First-principles data

r2SCAN meta-GGA gives Ba3NpTi2O9 (P-3m1) a ΔHf of -3.40 eV atom⁻¹.
r2SCAN meta-GGA gives Na2CaTeS4 (Imma) a ΔHf of -1.15 eV atom⁻¹.
r2SCAN meta-GGA gives Sr2Rh4InGa3 (P-4m2) a ΔHf of -0.68 eV atom⁻¹.
r2SCAN meta-GGA gives AmI3O9 (P2_1/c) a ΔHf of -0.93 eV atom⁻¹.